{"compound": "gaseous Mn(EtCp)2", "system": "name: bis(ethylcyclopentadienyl)manganese", "method": "ωB97M-V//ωB97X-D3(BJ)", "remark": "a ground state's spin is unsure", "proportion of Mn 3d character in the vertically ionised molecular orbital [%]": 91, "proportion of Mn 4s character in the vertically ionised molecular orbital [%]": 4, "√⟨r²⟩ of the orbital emptied upon vertical ionization [Å]": 1.1}